Simulation summary

Calculations on an In atom (bonded to 6 O; 3.87 Å from the defect) at an O vacancy (charge +2; the missing O was bonded to 1 In, 1 Ga and 2 Zn; nearest metals Zn at 2.1 Å, Zn at 2.3 Å, In at 2.5 Å, Zn at 3.0 Å and Ga at 3.1 Å) in melt-quenched amorphous InGaZnO4 (quench rate 3 K/ps) with LAK on r²SCAN geometries (remark: such values missed their lab check, which had only other elements; a learned potential made the glass; includes a lasting rearrangement of the glass) yield a quadrupole coupling C_Q of ¹¹⁵In of 212 MHz.